DFT-r2SCAN gives polar orthorhombic (Pca21) ZrO2 with Si on 6.25% of the cation sites ((001) film at -2% biaxial strain, one quasi-random Zr30Si2O64 cell, single domain, axis 1 the long one and 3 along the polarization as counted from fluorite) (remark: not checked against measurements; functionals disagree widely) an effective piezoelectric coefficient d33,f of a clamped film along the film normal of -2.62 pm/V.

DFT-r2SCAN predicts that Hf0.5Zr0.5O2:Ba (Pca2₁, 3.12% cation-site substitution, 1.56% of O sites vacant for charge balance) ((001) film with εxx = εyy = -1% in the film plane, one quasirandom Zr16Hf15BaO63 supercell, monodomain, index 1 for the long axis, index 3 for the polarization direction relative to fluorite) (remark: not checked against measurements) has an effective piezoelectric coefficient d33,f of a clamped film along the film normal of -2.77 pm/V.

r2SCAN+rVV10 gives wurtzite GaN with B on 4.17% of the cation sites ((0001) film at 0% biaxial strain, one quasi-random Ga46B2N48 cell, single domain) (remark: this method missed its lab check) an effective piezoelectric coefficient d33,f of a clamped film along the film normal of 1.78 pm/V.

r2SCAN+rVV10 predicts that wurtzite GaN with Lu on 8.33% of the cation sites ((0001) film at -3% biaxial strain, one quasi-random Ga44Lu4N48 cell, single domain) (remark: this method missed its lab check) has an effective piezoelectric coefficient d33,f of a clamped film along the film normal of 1.22 pm/V.

DFT (LDA) gives Mg-doped wurtzite ZnO with Mg on 50% of cation sites ((0001)-oriented film at +3% biaxial strain, single Zn24Mg24O48 special quasirandom structure, monodomain) (remark: the same calculation in r2SCAN+rVV10 missed its lab check) an effective piezoelectric coefficient d33,f of a clamped film along the film normal of 30.91 pm/V.

r2SCAN+rVV10 gives HfO2 in the polar orthorhombic Pca2_1 phase (coherently strained (011) film, +2% biaxial, single ferroelectric domain, 1-axis long, 3-axis parallel to the fluorite-referenced polarization) (remark: not checked against measurements) an effective piezoelectric coefficient d33,f of a clamped film along the film normal of -2.53 pm/V.

DFT-PBEsol gives wurtzite GaN with B on 16.7% of the cation sites ((0001) film at 0% biaxial strain, one quasi-random Ga40B8N48 cell, single domain) (remark: the same calculation in r2SCAN+rVV10 missed its lab check; functionals disagree widely) an effective piezoelectric coefficient d33,f of a clamped film along the film normal of -0.95 pm/V.

DFT-r2SCAN predicts that Pca2₁ HfO2 with 6.25% Si on the cation sites ((111) film with εxx = εyy = -1% in the film plane, one quasirandom Hf30Si2O64 supercell, monodomain, index 1 for the long axis, index 3 for the polarization direction relative to fluorite) (remark: not checked against measurements; the polar phase is strongly distorted) has an effective piezoelectric coefficient d33,f of a clamped film along the film normal of -4.19 pm/V.

DFT-r2SCAN gives Pca2₁ Hf0.5Zr0.5O2 with 6.25% Sn on the cation sites ((001) film with εxx = εyy = 0% in the film plane, one quasirandom Hf15Zr15Sn2O64 supercell, monodomain, index 1 for the long axis, index 3 for the polarization direction relative to fluorite) (remark: not checked against measurements) an effective piezoelectric coefficient d33,f of a clamped film along the film normal of -4.79 pm/V.

DFT-r2SCAN gives ZnO in the wurtzite structure ((0001)-oriented film, ε = -3% (biaxial), monodomain) (remark: not checked against measurements; may be wrong, to judge by measurements) an effective piezoelectric coefficient d33,f of a clamped film along the film normal of 3.31 pm/V.

DFT-r2SCAN predicts that Mg and Hf co-doped wurtzite AlN (16.7% and 16.7% of cation sites, respectively) ((0001)-oriented film at -3% biaxial strain, single Al32Mg8Hf8N48 special quasirandom structure, monodomain) (remark: the same calculation in r2SCAN+rVV10 missed its lab check) has an effective piezoelectric coefficient d33,f of a clamped film along the film normal of 4.57 pm/V.

r2SCAN+rVV10 predicts that wurtzite GaN with Y on 16.7% of the cation sites ((0001) film at +1% biaxial strain, one quasi-random Ga40Y8N48 cell, single domain) (remark: this method missed its lab check) has an effective piezoelectric coefficient d33,f of a clamped film along the film normal of 5.82 pm/V.

DFT-r2SCAN predicts that wurtzite AlN with Lu on 33.3% of the cation sites ((0001) film at -3% biaxial strain, one quasi-random Al32Lu16N48 cell, single domain) (remark: the same calculation in r2SCAN+rVV10 missed its lab check) has an effective piezoelectric coefficient d33,f of a clamped film along the film normal of 4.28 pm/V.

DFT-r2SCAN predicts that ZrO2:Gd (Pca2₁, 6.25% cation-site substitution, 1.56% of O sites vacant for charge balance) ((111) film with εxx = εyy = +1% in the film plane, one quasirandom Zr30Gd2O63 supercell, monodomain, index 1 for the long axis, index 3 for the polarization direction relative to fluorite) (remark: not checked against measurements) has an effective piezoelectric coefficient d33,f of a clamped film along the film normal of 0.06 pm/V.

r2SCAN+rVV10 predicts that wurtzite AlN with Zn on 16.7% of the cation sites and Hf on 16.7% of the cation sites ((0001) film at +1% biaxial strain, one quasi-random Al32Zn8Hf8N48 cell, single domain) (remark: this method missed its lab check) has an effective piezoelectric coefficient d33,f of a clamped film along the film normal of 9.95 pm/V.

DFT (LDA) gives Hf0.5Zr0.5O2 in the polar orthorhombic Pca2_1 phase ((001) film with εxx = εyy = 0% in the film plane, one quasirandom Hf16Zr16O64 supercell, monodomain, index 1 for the long axis, index 3 for the polarization direction relative to fluorite) (remark: not checked against measurements) an effective piezoelectric coefficient d33,f of a clamped film along the film normal of -4.16 pm/V.